{"compound": "clean (110) surface of molybdenum", "system": "Cl atom (bonded to 3 Mo of the surface; one of 2 alike) of the adsorbed product of the step WCl4* → WCl3* + Cl* (earlier: WCl5 dissociates at its bond to Cl), coverage 0.89 per nm²", "method": "r2SCAN+rVV10", "remark": "the product may have lower forms", "shortest Cl–Mo bond length to the surface [Å]": 2.50, "longest Cl–Mo bond length to the surface [Å]": 2.61, "vertical distance above the highest heavy atom of the adsorbate-free surface [Å]": 2.0}